DFT results

sphalerite-structure AlN:(In,Y) with 4.17 at.% In and 4.17 at.% Y relative to all cations, no applied stress, one SQS realization with cell contents Al44In2Y2N48
functional: r2SCAN meta-GGA
remark: not checked against measurements
lattice constant a: 4.432 Å

(11-20)-oriented 180° domain wall in Al0.083In0.917N with the wurtzite structure, armchair 180° wall, one random site decoration, 240 sites
functional: r2SCAN+rVV10
lattice constant a (of a single domain): 3.498 Å
lattice constant c (of a single domain): 5.647 Å

h-BN-like ZnO with 25% Ca substitution on the cation sublattice, layers constrained to be planar, in-plane lattice fixed to that of wurtzite (0001) at 0% biaxial strain, one Zn36Ca12O48 special quasirandom structure
functional: r2SCAN meta-GGA
remark: not checked against measurements
lattice constant a: 3.378 Å
lattice constant c: 4.883 Å

rock salt ZnO with Na on 25% of the cation sites and Al on 25% of the cation sites, stress-free, one quasi-random Zn24Na12Al12O48 cell
functional: r2SCAN meta-GGA
remark: not checked against measurements
lattice constant a: 4.262 Å

AlN:Li,Ti (8.33 and 16.7 cat%, respectively), layered hexagonal structure with the layers fixed flat, no applied stress, one SQS realization with cell contents Al36Ti8Li4N48
functional: GGA-PBEsol
remark: not checked against measurements
lattice constant a: 3.349 Å
lattice constant c: 4.132 Å

layered hexagonal (held flat) Al0.75Sc0.25N with Si on 6.25% of the cation sites and compensating vacancies on 2.08% of the cation sites, clamped to the wurtzite phase's (0001) plane at -2% biaxial strain, one quasi-random Al32Sc12Si3N48 cell
functional: DFT-LDA
remark: not checked against measurements
lattice constant a: 3.130 Å
lattice constant c: 4.534 Å

TiAl3 (titanium trialuminide) [I4/mmm], Al3Ti-type structure
functional: RPBE
lattice constant a: 3.872 Å
lattice constant c: 8.676 Å

BaTiO3 (perovskite, 8 f.u.) with 1 Zn-for-Ti and 2 Nb-for-Ti substitutions, lowest-energy config. found, stress = 0, SG Cm, pseudocubic a ≤ b ≤ c
functional: DFT-LDA
remark: not checked against measurements
lattice constant a: 3.982 Å
lattice constant b: 3.982 Å
lattice constant c: 3.986 Å
volume per formula unit: 63.21 Å³
mean bond angle at the anions that join octahedra: 175.4 degrees
largest deviation of a cell angle from 90°: 0.1 degrees

rock salt-type Al0.67Sc0.33N:Ca,Hf (4.17% Ca, 4.17% Hf, relative to all cations), no applied stress, one SQS realization with cell contents Al28Sc16Hf2Ca2N48
functional: DFT-LDA
remark: not checked against measurements
lattice constant a: 4.234 Å

layered hexagonal (held flat) GaN with Ca on 8.33% of the cation sites and Ti on 8.33% of the cation sites, clamped to the wurtzite phase's (0001) plane at +2% biaxial strain, one quasi-random Ga40Ca4Ti4N48 cell
functional: r2SCAN+rVV10
remark: not checked against measurements
lattice constant a: 3.304 Å
lattice constant c: 4.775 Å

layered hexagonal (held flat) Al0.75Sc0.25N with Be on 2.08% of the cation sites and O on 2.08% of the anion sites, stress-free, one quasi-random Al35Sc12BeN47O cell
functional: r2SCAN+rVV10
remark: not checked against measurements
lattice constant a: 3.387 Å
lattice constant c: 4.254 Å

zinc blende GaN with Mg on 12.5% of the cation sites and Ge on 12.5% of the cation sites, stress-free, one quasi-random Ga36Mg6Ge6N48 cell
functional: DFT-LDA
remark: not checked against measurements
lattice constant a: 4.473 Å

BaZrO3 in the perovskite structure with 1 Na and 1 F substituting for Ba and O, respectively, per 8 f.u., lowest-energy ordering among those sampled, stress-free, SG Amm2, pseudocubic lattice parameters ordered a ≤ b ≤ c
functional: r2SCAN+rVV10
remark: not checked against measurements
lattice constant a: 4.177 Å
lattice constant b: 4.177 Å
lattice constant c: 4.200 Å
volume per formula unit: 73.29 Å³
mean bond angle at the anions that join octahedra: 172.8 degrees

h-BN-like AlN with 33.3% Y substitution on the cation sublattice, layers constrained to be planar, in-plane lattice fixed to that of wurtzite (0001) at -3% biaxial strain, one Al32Y16N48 special quasirandom structure
functional: r2SCAN+rVV10
remark: not checked against measurements
lattice constant a: 3.245 Å
lattice constant c: 5.703 Å

AlN:Ga,Lu (4.17 and 4.17 cat%, respectively), layered hexagonal structure with the layers fixed flat, no applied stress, one SQS realization with cell contents Al44Ga2Lu2N48
functional: r2SCAN+rVV10
remark: not checked against measurements
lattice constant a: 3.317 Å
lattice constant c: 4.191 Å

CoAl (cobalt aluminide) [Pm-3m], P = 8 GPa, hydrostatic and constant
functional: r2SCAN meta-GGA
lattice constant a: 2.785 Å
measured: CoAl (CsCl type, Pm-3m) at ambient pressure: a = 2.85 Å